First-principles data

formula, case, method, remark, energy of the molecular precursor state relative to the gas-phase molecule plus the empty glass [eV]
"hydrogenated amorphous silicon carbonitride (a-SiCN:H, 39 at.% H, Si₃₆N₂₂C₂₈H₅₄ cell)", "reaction Si-H + NH3 → Si-NH2 + H2 of one molecule with one Si-H bond, one typical 1.49 Å Si–H bond, bonded neighbours: 1 H and 3 C for the target Si, 1 Si for the outgoing H", r2SCAN on r2SCAN+rVV10 geometries, not checked against measurements; the glass is a bond-switching model, 0.15
methylated silica glass (SiCOH) with three Si atoms for every two methyl groups (simulation cell Si₂₇C₁₈O₄₅H₅₄), "reaction Si-CH3 + HCl → Si-Cl + CH4 of one molecule with one Si-CH3 bond, single typical site: bond length 1.84 Å, Si under attack with 3 O and 1 C neighbors, departing C with 3 H and 1 Si neighbors and angles to the bond of 107°, 112° and 113°", rev-vdW-DF2 on r2SCAN+rVV10 geometries, not checked against measurements; the glass is a bond-switching model, 0.06
amorphous SiC:H dielectric whose H atomic fraction is 42% (represented by Si₄₀C₄₄H₆₀), "reaction Si-C + HF → Si-F + H-C of one molecule with one Si-C bond, one representative site: d(Si–C) = 1.92 Å, attacked Si neighbors 4 C, leaving C neighbors 2 H + 2 Si, ∠Si–C–X = 103°, 109°, 120° from this bond", PBE0-D3(BJ) on r2SCAN+rVV10 geometries, not checked against measurements; the glass is a bond-switching model, 0.48